an isolated neutral Cu–Rb atom pair (lowest state found, referenced to the free atoms) was studied in scalar-relativistic ωB97M-V (remark: not checked against measurements), where its pair interaction energy at an interatomic distance of 0.6 Å equals 968.5 eV, its pair interaction energy at an interatomic distance of 0.7 Å equals 548.7 eV, its pair interaction energy at an interatomic distance of 0.8 Å equals 309.3 eV, its pair interaction energy at an interatomic distance of 0.9 Å equals 182.6 eV, its pair interaction energy at an interatomic distance of 1 Å equals 112.3 eV and its pair interaction energy at an interatomic distance of 1.1 Å equals 71.05 eV.

An O atom (bonded to 1 In and 3 Zn; 3.75 Å from the defect) at interstitial H (charge +1; as a hydroxyl; nearest metals Zn at 2.4 Å, Zn at 2.4 Å, Ga at 2.7 Å, In at 2.9 Å and Zn at 3.4 Å) in low-density non-crystalline InGaZnO4 (mass density 4.75 g/cm³) was studied in HSE06 on r2SCAN geometries (remark: such values missed their lab check; a learned potential made the glass), where its NQCC C_Q for ¹⁷O equals -2.77 MHz.